Simulation summary

crystal & symmetry & system & functional & remark & result \\
\hline
zinc-blende InP & F-43m & Re on In's site, in its lowest form at each charge & DD-r²SCAN & - & isotropic elastic dipole in charge state +2 with the Fermi level at the VBM (positive for lattice expansion) -2.9 eV \\
zinc-blende ZnS & - & manganese-for-zinc substitution, energetically preferred configuration in each charge state & DD-r²SCAN & not checked against measurements & one third of the trace of the isotropic elastic dipole tensor, Tr(P)/3, in the 0 charge state (positive if the defect expands the lattice) 2.6 eV \\
gallium phosphide & - & niobium-for-gallium substitution, energetically preferred configuration in each charge state & r2SCAN meta-GGA & not checked against measurements & one third of the trace of the isotropic elastic dipole tensor, Tr(P)/3, in the 0 charge state (positive if the defect expands the lattice) 4.3 eV \\